Calculated properties

Within PBEsol, La/Na co-substituted Sr$_5$Ti$_4$O$_{13}$ (Ruddlesden-Popper phase, 1 La and 1 Na replacing Sr in 2 f.u.) (lowest arrangement found, stress-free, space group P1, the ideal Ruddlesden-Popper cell's axes a ≤ b) (remark: not checked against measurements; functionals disagree on whether it's polar; its symmetry isn't settled; includes local shifts around the defects) is found to have a mean polar displacement of Ti along a of 0.004 Å, a mean polar displacement of Ti along b of 0.009 Å and a mean polar displacement of Ti along c of 0.050 Å. Within LDA, perovskite SrTiO3 with 1 In for Ti and 1 Nb for Ti in 8 formula units (lowest arrangement found, stress-free, space group P1, pseudocubic axes a ≤ b ≤ c) (remark: not checked against measurements; omits the quantum motion that keeps real SrTiO3 non-polar; includes local shifts around the defects) is found to have a mean polar displacement of Ti along a of 0.075 Å, a mean polar displacement of Ti along b of 0.015 Å and a mean polar displacement of Ti along c of 0.010 Å. rutile TiO2 with 1 Sc for Ti and 1 interstitial Li in 16 formula units (lowest arrangement found, stress-free, space group P1, the ideal rutile cell's axes a ≤ b) was studied in r²SCAN+rVV10 (remark: not checked against measurements; the rutile cell can't hold a distortion that may lower it; undoped rutile TiO2 comes out much too soft; includes local shifts around the defects), where its mean polar displacement of Ti along a equals 0.007 Å, its mean polar displacement of Ti along b equals 0.014 Å, its mean polar displacement of Ti along c equals 0.014 Å and its ionic polarization from formal charges equals 3.0 μC/cm². rutile TiO2 with 2 La for Ti and 1 O vacancy in 16 formula units (lowest arrangement found, stress-free, space group P1, the ideal rutile cell's axes a ≤ b) was studied in LDA (remark: not checked against measurements; the rutile cell is partly reconstructed; the rutile cell can't hold a distortion that may lower it; undoped rutile TiO2 comes out much too soft; includes local shifts around the defects), where its mean polar displacement of Ti along a equals 0.006 Å and its mean polar displacement of Ti along b equals 0.019 Å. a rutile TiO$_2$ supercell (16 formula units) with 1 La and 1 P substituting for Ti atoms (lowest arrangement found, stress-free, space group P1, the ideal rutile cell's axes a ≤ b) was studied in PBEsol (remark: not checked against measurements; the rutile cell is partly reconstructed; the rutile cell can't hold a distortion that may lower it; undoped rutile TiO2 comes out much too soft; includes local shifts around the defects), where its mean polar displacement of Ti along a equals 0.064 Å, its mean polar displacement of Ti along b equals 0.086 Å and its mean polar displacement of Ti along c equals 0.084 Å. Within LDA, a (101) superlattice of rutile TiO2 and HfO2 (1 and 3 cation planes in turn, stress-free, space group Pc, the ideal rutile cell's axes) (remark: not checked against measurements; undoped rutile TiO2 comes out much too soft) is found to have a mean polar displacement of Ti along a of 0.127 Å, a mean polar displacement of Ti along b of 0.000 Å and a mean polar displacement of Ti along c of 0.063 Å. Within LDA, anatase TiO$_2$ co-doped with 1 Lu on Ti and 1 F on O sites per 16 formula units (lowest arrangement found, stress-free, space group Pmm2, the ideal anatase cell's axes a ≤ b) (remark: not checked against measurements; functionals disagree on whether it's polar; includes local shifts around the defects) is found to have a mean polar displacement of Ti along a of 0.000 Å, a mean polar displacement of Ti along b of 0.000 Å and a mean polar displacement of Ti along c of 0.017 Å. perovskite-type SrTiO$_3$ in which barium replaces 4 of the strontium atoms in 8 formula units (one quasi-random cell, (110) film clamped to the lattice of SrRuO3, space group Ama2, pseudocubic axes a ≤ b) was studied in LDA (remark: not checked against measurements; functionals give different space groups; for one orientation of the dopants; omits the quantum motion that keeps real SrTiO3 non-polar; includes local shifts around the defects), where its mean polar displacement of Ti along a equals 0.054 Å, its mean polar displacement of Ti along b equals 0.054 Å and its mean polar displacement of Ti along c equals 0.000 Å. Within PBEsol, boron-doped anatase TiO$_2$ (16 f.u. cell, 3 Ti → B, 1 additional B inserted interstitially) (lowest arrangement found, stress-free, space group P1, the ideal anatase cell's axes a ≤ b) (remark: not checked against measurements; includes local shifts around the defects) is found to have a mean polar displacement of Ti along a of 0.015 Å, a mean polar displacement of Ti along b of 0.036 Å, a mean polar displacement of Ti along c of 0.003 Å and an ionic polarization from formal charges of 12.1 μC/cm². Within r²SCAN+rVV10, perovskite-type BaTiO$_3$ in which lead replaces 6 of the barium atoms in 8 formula units (one quasi-random cell, stress-free, space group P4mm, pseudocubic axes a ≤ b ≤ c) (remark: not checked against measurements; includes local shifts around the defects) is found to have a mean polar displacement of Ti along a of 0.000 Å, a mean polar displacement of Ti along b of 0.000 Å and a mean polar displacement of Ti along c of 0.291 Å. Within LDA, the 8-formula-unit perovskite CaTiO$_3$ cell containing 1 Mg and 1 W in place of Ti atoms (lowest arrangement found, stress-free, space group P1, pseudocubic axes a ≤ b ≤ c) (remark: not checked against measurements; includes local shifts around the defects) is found to have a mean polar displacement of Ti along a of 0.011 Å, a mean polar displacement of Ti along b of 0.000 Å and a mean polar displacement of Ti along c of 0.021 Å. perovskite SrTiO3 with 2 Ba for Sr and 2 Hf for Ti in 8 formula units (one quasi-random cell, stress-free, space group Cc, pseudocubic axes a ≤ b ≤ c) was studied in PBEsol (remark: not checked against measurements; omits the quantum motion that keeps real SrTiO3 non-polar; includes local shifts around the defects), where its mean polar displacement of Ti along a equals 0.064 Å, its mean polar displacement of Ti along b equals 0.064 Å and its mean polar displacement of Ti along c equals 0.137 Å. rutile TiO2 with 2 In for Ti and 1 W for Ti in 16 formula units (lowest arrangement found, stress-free, space group P1, the ideal rutile cell's axes a ≤ b) was studied in r²SCAN+rVV10 (remark: not checked against measurements; the rutile cell can't hold a distortion that may lower it; undoped rutile TiO2 comes out much too soft; includes local shifts around the defects), where its mean polar displacement of Ti along a equals 0.029 Å, its mean polar displacement of Ti along b equals 0.030 Å, its mean polar displacement of Ti along c equals 0.022 Å and its ionic polarization from formal charges equals 8.9 μC/cm². anatase-phase TiO$_2$ in which 1 Dy and 1 Ta replace Ti atoms in a cell of 16 formula units (lowest arrangement found, stress-free, space group P1, the ideal anatase cell's axes a ≤ b) was studied in r²SCAN+rVV10 (remark: not checked against measurements; includes local shifts around the defects), where its mean polar displacement of Ti along a equals 0.011 Å, its mean polar displacement of Ti along b equals 0.007 Å and its mean polar displacement of Ti along c equals 0.003 Å. a rutile TiO$_2$ supercell (16 formula units) with 2 Y and 1 Mo substituting for Ti atoms (lowest arrangement found, stress-free, space group P1, the ideal rutile cell's axes a ≤ b) was studied in PBEsol (remark: not checked against measurements; the rutile cell is partly reconstructed; the rutile cell can't hold a distortion that may lower it; undoped rutile TiO2 comes out much too soft; includes local shifts around the defects), where its mean polar displacement of Ti along a equals 0.026 Å, its mean polar displacement of Ti along b equals 0.009 Å and its mean polar displacement of Ti along c equals 0.057 Å. Within LDA, rutile TiO2 with 2 In for Ti and 1 Mo for Ti in 16 formula units (lowest arrangement found, stress-free, space group P1, the ideal rutile cell's axes a ≤ b) (remark: not checked against measurements; the rutile cell can't hold a distortion that may lower it; undoped rutile TiO2 comes out much too soft; includes local shifts around the defects) is found to have a mean polar displacement of Ti along a of 0.020 Å, a mean polar displacement of Ti along b of 0.028 Å, a mean polar displacement of Ti along c of 0.031 Å and an ionic polarization from formal charges of 9.5 μC/cm². Within r²SCAN+rVV10, anatase-phase TiO$_2$ in which 1 Gd and 1 Ta replace Ti atoms in a cell of 16 formula units (lowest arrangement found, stress-free, space group P1, the ideal anatase cell's axes a ≤ b) (remark: not checked against measurements; includes local shifts around the defects) is found to have a mean polar displacement of Ti along a of 0.013 Å, a mean polar displacement of Ti along b of 0.008 Å and a mean polar displacement of Ti along c of 0.006 Å.